| formula | case | theory | remark | result |
|---|---|---|---|---|
| face-centered cubic elemental lithium | - | HSE06 | not checked against measurements | AFS (sum of spin-up and spin-down) 31.8 Å⁻²; vF (Fermi-surface average) 10.1 ×10⁵ m/s; g(EF), electronic density of states per atom at the Fermi level 0.432 states/(eV atom) |
| undercoordinated Si atom with three O neighbours near the interface of 4H-SiC/SiO2 on the polar faces of the 4H-SiC | 4.6 Å into the amorphous SiO2 from interface 1, the Si face, (0001), of 4H-SiC against SiO2, total charge 0, reaction: Si-F + H2O → Si-OH + HF | HSE06 + transition-state theory with a kT/h prefactor | one path at one site in one model; the bonds that change differ from those named; an end point may not be fully relaxed; not checked against measurements | log10 of the forward rate constant (s⁻¹) from the ZPE-corrected barrier at 125 °C -7.2; log10 of the forward rate constant (s⁻¹) from the ZPE-corrected barrier at 400 °C 1.3; zero-point-corrected log10 of the reverse reaction rate in s⁻¹ at 125 °C -2.8; zero-point-corrected log10 of the reverse reaction rate in s⁻¹ at 400 °C 3.8 |
| the gas-phase dissociative electron attachment e⁻ + Ta(NtBu)H3 → Ta(NtBu)H2⁻ + H | - | CCSD(T)//ωB97X-D3(BJ) | not checked against measurements; a ground state's spin is unsure | thermochemical reaction threshold ΔE(0 K) 2.59 eV |
| gas-phase dissociative electron attachment e⁻ + GaCl(NEt2) → GaCl + NEt2⁻ | - | ωB97M-V//ωB97X-D3(BJ) | not checked against measurements | thermochemical reaction threshold ΔE(0 K) 0.06 eV |
| the gas-phase dissociative ionization e⁻ + SiCl3(NH3) → SiCl2(NH3) + Cl⁺ + 2 e⁻ | - | ωB97M-V//ωB97X-D3(BJ) | not checked against measurements | thermochemical reaction threshold ΔE(0 K) 15.18 eV |
| gas-phase reaction Os(PF3)3 → Os(PF3)2 + PF3 | - | a collision-limit estimate on ωB97M-V//PBE0-D3(BJ) | not checked against measurements; a ground state's spin is unsure | log10 of an upper bound on the high-pressure rate constant in s⁻¹ at 200 °C -3.5; log10 of an upper bound on the high-pressure rate constant in s⁻¹ at 300 °C 0.4; log10 of an upper bound on the high-pressure rate constant in s⁻¹ at 400 °C 3.1 |
| amorphous oxide with a metal composition of In:Ga:Zn = 1:1:4 | Zn atom (bonded to 4 O at 1.91 to 2.03 Å), quenched sample no. 3, free of defects | LAK on r2SCAN geometries | such values missed their lab check; a learned potential made the glass | ⁶⁷Zn quadrupolar coupling constant C_Q -21.5 MHz |
| H interstitial in a stack of amorphous Ta2O5 between two TiN(001) electrodes with 5.2 more O per nm² | 2.4 Å from the outermost electrode layer at interface 1, areal density 8.6×10¹³ cm⁻² | r2SCAN | one site in one model | electron transfer to the electrode from the defect (QTAIM/Bader), number of electrons 0.32; nearest-neighbor distance of the H atom, to O 0.970 angstrom; Bader charge of the H atom 0.61 e |
| α-quartz silicon(IV) oxide | Mg_Si-N_O, charge 0, spin 1/2, about C1 symmetry, nucleus: O with 1 N at 1.34 Å and 1 Si at 1.71 Å, 1.34 Å from the atom with the most spin | HSE06 | - | smallest-magnitude principal value of the ¹⁷O hyperfine tensor 8.41 MHz; principal component of A(¹⁷O) with the second-largest magnitude 10.4 MHz; oxygen-17 hyperfine interaction tensor eigenvalue farthest from zero -105 MHz; core contribution to the ¹⁷O Fermi contact term 30.1 MHz |
| an isolated pair of neutral Zr and Lu atoms | lowest electronic state found, head-on collision, by centre-of-mass energy | scalar-relativistic PBE0 | not checked against measurements | distance of closest approach at 1000 eV 0.693 angstrom; distance of closest approach at 3000 eV 0.513 angstrom |
| amorphous oxide of In and Zn in the atomic ratio 1:1 | In atom (neighbours O at 2.13, 2.14, 2.16, 2.20, 2.31 and 2.43 Å; nearest metal Zn at 3.11 Å; 4.53 Å from the defect) at an O vacancy (charge +1; the missing O was bonded to 3 In and 1 Zn; nearest metals In at 2.1 Å, In at 2.5 Å, Zn at 2.6 Å, In at 2.9 Å and Zn at 3.4 Å) | r2SCAN | a learned potential made the glass; it may ionize in a larger cell; this form is never the stable one in HSE06 | local s spin magnetization inside the PAW sphere 0.003 electrons; l = 1 projected spin population in the atom's PAW augmentation sphere 0.002 electrons; net spin of d character in the atom's projector augmented-wave sphere 0.001 electrons |
| reaction RuCp2* + O* → Ru(cyclo[CCHCHCHCH])(Cp)* + OH* on Ru(10-15) | - | harmonic transition-state theory on rev-vdW-DF2 | this method missed its lab check on barriers; a lower minimum lies just before the saddle | log10 of the forward reaction rate per site in s⁻¹ at unit coverages and 200 °C 3.3; log10 of the forward reaction rate per site in s⁻¹ at unit coverages and 300 °C 5.0; log10 of the forward reaction rate per site in s⁻¹ at unit coverages and 400 °C 6.2 |
| gaseous S2Cl2 | name: disulfur dichloride | ωB97M-V//ωB97X-D3(BJ) | - | E(cation//cation) − E(cation//neutral) -0.63 eV; change in anion energy upon geometry optimization from the neutral structure -1.56 eV |
| hydrogenated amorphous silicon, with 10% H (modelled as H12Si108) | one H2 molecule, at one cell's lowest site, centred 2.32 Å from the nearest atom of the undisturbed glass, closest contact H to H 2.17 Å | r2SCAN on r2SCAN+rVV10 geometries | not checked against measurements; a learned potential made the glass | solution energy E_sol (gas-phase reference, negative = bound) 0.03 eV |
| H3PO4-aided aqueous reaction of water with the SiGe model cluster Ge(SiH3)(OH)2-SiH3 that breaks the Ge–Si bond | with 3 extra explicit water molecules and 1 M etchant, via a direct route with no adduct, other than the lowest route identified | r2SCAN-D4/SMD//B3LYP-D4 | this method missed its lab check; ωB97M-V's barriers for Ge and SiGe are far above those from measured etch rates | activation free energy at 25 °C (largest rise from the reactants or any earlier minimum) 163.7 kJ/mol |
| amorphous InGaZnO4 of low density (5.53 g/cm³) | O atom (bonded to 3 In and 1 Zn; 2.65 Å from the defect) at interstitial H (charge -1; as H on metal; nearest metals In at 2.0 Å, In at 2.0 Å, Zn at 2.4 Å, Zn at 2.9 Å and In at 3.1 Å) | r2SCAN | not checked against measurements; a learned potential made the glass; usually not the lowest form at this charge; without the cell's charged background, about 0.2 eV higher per unit of positive charge; with the core hole its sign may differ | initial-state O 1s binding energy relative to the average for oxygen in the defect-free film 0.16 eV; O 1s BE shift (initial state only, same atom, defective minus pristine) -0.24 eV |